According to r²SCAN+rVV10 shifted to the HSE06 gap, C32H20Cu2Mo4N4O17 (space group P-1) has a refractive index at long wavelengths of 1.96, an electronic permittivity of 3.83, a refractive index at 589 nm of 2.02, a birefringence at long wavelengths of 0.380, a birefringence at 589 nm of 0.426 and a Abbe number of 19.